With PBEsol + non-self-consistent spin-orbit coupling on rescaled r2SCAN geometries, we obtain for Re (P63/mmc) a bulk density of states at the Fermi level of 0.667 states/(eV atom).
With DFT-r2SCAN, we obtain for purple plague (Fm-3m) a bulk density of states at the Fermi level of 0.292 states/(eV atom).